## TaN (space group P-62m, no. 189), B interstitial defect (B_i), another low-energy site, B kicks out an N and takes its site, B next to 1 N, host N displaced off lattice sites, 0.29 Å from the nearest ideal N site
r2SCAN results
shortest B-N distance: 1.62 Å